Simulation summary

crystal & symmetry & case & functional & result \\
\hline
Al$_{5}$As$_{2}$GaP$_{4}$ & Cm, no. 8 & $\mathrm{Te_{P}}$ defect (site 2 of 4), 1/12 substitution & GGA-PBE & lattice parameter a 13.49 Å; unit-cell parameter b 3.671 Å; unit-cell parameter c 8.828 Å; avg. dopant–NN distance (6 neighbors) 2.830 Å; relative variation of the volume per atom 2.465 % \\
Al$_{2}$As$_{3}$Ga$_{2}$P & P3m1, no. 156 & - & GGA-PBE & lattice parameter a 4.007 Å; unit-cell parameter c 13.18 Å \\